First-principles data

Formula & System & Theory & Remark & Result \\
\hline
hydroxyl-covered monoclinic HfO2(-111) with OH densities of 2.3 nm⁻² (terminal) and 2.3 nm⁻² (bridging) & C atom (in C4H10O3P; bonded to 2 H and 2 C; one of 2 alike) of reacted BuPO3H2 (split into C4H10O3P (on Hf) and H (on O)), surface concentration Γ = 0.76 nm⁻² & r2SCAN ΔSCF on r2SCAN+rVV10 geometries & not checked against measurements; other products may be lower & core-level C 1s binding-energy shift (relative to C bonded to 2 H and 2 C in gaseous BuPO3H2, 1.52 and 1.52 Å from its heavy neighbours) -0.23 eV; initial-state part of the C 1s shift (relative to C bonded to 2 H and 2 C in gaseous BuPO3H2, 1.52 and 1.52 Å from its heavy neighbours) 0.51 eV; final-state (screening) part of the C 1s shift (relative to C bonded to 2 H and 2 C in gaseous BuPO3H2, 1.52 and 1.52 Å from its heavy neighbours) -0.74 eV \\
Cl/Si(100)-(2×1) (1 ML, one Cl per dimer atom) & C atom (in C11H13Hf; bonded to H, 2 C and Hf; one of 10 alike) of reacted HfCp2Me2 (split into C11H13ClHf (with Cl from the slab, with no bond to the surface) and CH3 (on Si)), surface concentration Γ = 0.85 nm⁻² & HSE06 ΔSCF on r2SCAN+rVV10 geometries & not checked against measurements; other products may be lower & core-level C 1s binding-energy shift (relative to C bonded to H, 2 C and Hf in gaseous HfCp2Me2) -0.43 eV \\